DFT results

| Compound | Symmetry | System | Theory | Remark | Result |
|---|---|---|---|---|---|
| Sn2GeSSe5 | - | In substituting for Sn (next to 2 S and 4 Se) in a sheet, 16.7% In | PBEsol | doubtful | net spin magnetization integrated over the cell 0.999 μ_B |
| Ge2Si3 | Cm | neutral Ge vacancy (next to 4 Si), 30-atom cell | revPBE | doubtful | net spin magnetization integrated over the cell 0.444 μ_B; maximum local spin moment 0.080 μ_B |
| hexagonal SnC | P6<sub>3</sub>mc, No. 186 | neutral C self-interstitial, supercell size: 36 atoms | rVV10 | doubtful: the moment doesn't fit the electron count, so bands are partly filled on this k-mesh | net spin magnetization integrated over the cell 1.885 μ_B; maximum local spin moment 0.302 μ_B |
| InGa2Se3 | P3m1 | neutral Ga vacancy (site 1 of 4), 36-atom cell | r2SCAN+D3(BJ) | doubtful | net spin magnetization integrated over the cell 0.004 μ_B; maximum local spin moment 0.000 μ_B |
| CaH4CdO4 | - | neutral H vacancy (site 1 of 2) in a sheet, 20-atom cell | PBE | - | net spin magnetization integrated over the cell 1 μ_B; maximum local spin moment 0.455 μ_B |
| rhombohedral AlGaZnO<sub>4</sub> | R3m, No. 160 | substitutional N on the O site (next to 3 Ga), 6.25% N-doped | LDA+U | - | net spin magnetization integrated over the cell 1 μ_B; maximum local spin moment 0.498 μ_B |
| θ-Al2O3 | C2/m | Ge substituting for Al (4-fold site), 8.33% Ge | PBE+D3(BJ) | - | net spin magnetization integrated over the cell 0.969 μ_B; maximum local spin moment 0.333 μ_B |
| cubic Cd<sub>2</sub>Ta<sub>2</sub>O<sub>7</sub> | Fd-3m, No. 227 | neutral vacant Ta site, supercell size: 44 atoms | PBEsol | doubtful | net spin magnetization integrated over the cell 3.04 μ_B |
| trigonal MgZnO<sub>2</sub> | P3m1, No. 156 | neutral vacant Zn site, -4.5% biaxial strain in the (0001) plane, 36-atom supercell | PBEsol | doubtful: the moment doesn't fit the electron count, so bands are partly filled on this k-mesh | net spin magnetization integrated over the cell 1.789 μ_B; maximum local spin moment 0.236 μ_B |
| monoclinic HfZrGe<sub>2</sub>O<sub>8</sub> | C2, No. 5 | substitutional Sb on the Ge site (site 2 of 2), 1/4 substitution | revTPSS | - | net spin magnetization integrated over the cell 1 μ_B; maximum local spin moment 0.253 μ_B |
| monoclinic Mg<sub>3</sub>CdF<sub>8</sub> | P2/m, No. 10 | neutral vacant F site (site 3 of 4), supercell size: 24 atoms | r2SCAN | doubtful | net spin magnetization integrated over the cell 0.124 μ_B; maximum local spin moment 0.020 μ_B |
| tsumoite (BiTe) | - | substitutional Sn on the Bi site (site 3 of 3), 1/18 substitution | PBE+D3(BJ) | doubtful | net spin magnetization integrated over the cell 0.435 μ_B; maximum local spin moment 0.035 μ_B |